First-principles data

Compound & Case & Method & Remark & Mean length of the stretching bonds [Å] \\
\hline
amorphous SiO$_2$ surface model (OH coverage = 4.1 nm⁻²) & band of the O-H stretch of hydrogen-bonded OH bonded to Si (the highest in wavenumber of 3 such; one mode per cell) at the reacting site after the step O-H* + SiMe3(OMe) → O-SiMe2(OMe)* + CH4, cell area 1.5 nm² & rev-vdW-DF2 & one small patch, and a learned potential made the glass; the product may have lower forms & 0.992 \\